DFT results

| crystal | symmetry | functional | Debye temperature from elastic wave velocities [K] |
|---|---|---|---|
| intermetallic TaMoPt4 | Pmmm | HSE06 | 364.0 |